Computed values

- (100) AuAsO3 surface (space group C2/m), film thickness 9.7 Å: DFT (PBEsol) γ_surf 0.60 J m-2